4H-carborundum (P63mc, no. 186), O–vacancy complex (O_{i}–V_{Si}), 4H polytype, charge +1, spin 1/2, on the hexagonal site of Si, about Cs symmetry, nucleus: Si with 4 C at 1.88 to 1.89 Å, 4.59 Å from the atom with the most spin by HSE06 (remark: a lower, rearranged state exists; the isotropic part lacks core polarization) → isotropic ²⁹Si hyperfine coupling a -6.10 MHz, axial ²⁹Si hyperfine coupling b (A∥ = a + 2b) -1.28 MHz